Task: estimate the PBEsol against the same mixture result for K$_4$PbF$_6$ (No. 167) (compare: mixture).
Answer: energy above the competing phase assemblage at the GGA-PBEsol level 45 meV/atom

Task: estimate the DFT (r2SCAN) result for NdOS (No. 64) (remark: 4f moments left out).
Answer: magnetization M 0.00 Bohr magnetons per atom

Q: What does DFT (r2SCAN) give for Mg$_4$Cu$_3$Bi$_4$ (No. 115)?
A: The V/N is 22.7 Å^3/atom.

Q: What does r2SCAN+rVV10 give for HfGeTe (No. 129)?
A: The formation energy from the elements is -0.77 eV atom⁻¹.

Q: What does VASP (PBE) give for ⅔ CN + ⅓ As on the C face of 3C-SiC(111) at −3% strain (remark: counted from the hydrogen-terminated face)?
A: The induced surface stress is -6.50 N/m.

Task: estimate the HSE06 defect energies in mass action result for 4H-SiC, doped with 10^20.5 cm⁻³ Al and 10^17.2 cm⁻³ Sn, grown at 2200 °C with anion share 1 and 10^−1 bar of hydrogen (remark: hydrogen from H2 or its compound with the anion, whichever gives it the lower chemical potential; in holes, at the solubility limit).
Answer: common logarithm of the doping limit per cubic centimetre 19.38

Task: estimate the hybrid DFT (HSE06) result for elpasolite Cs$_2$NaScCl$_6$.
Answer: theoretical minimum direct energy gap 5.55 eV

Task: estimate the DFT (r2SCAN) result for the (031) surface of Cs2NiCuAs2 (Pmc21).
Answer: surface energy σ 0.35 J/m2

Task: estimate the DFT (r2SCAN) result for GaAlO$_3$ (No. 33).
Answer: static dielectric constant ε$_0$ 11.8

Q: What does DFT (PBE) give for the H$_2$N–Si(O)(O)–NH–Si–OH dimer?
A: The strain and steric energy is 0.09 eV per dimer and the ionization energy is 3.35 eV.

Task: estimate the DFT (r2SCAN) result for Ni$_4$Ga$_5$Sb (No. 156).
Answer: theoretical VBM–CBM gap 0.00 eV

Task: estimate the DFT (r2SCAN) result for Cu: the Cu(100) surface with 2 Cu and 1 Si added, structure 27e850.
Answer: ΔE vs. initial structure -0.72 eV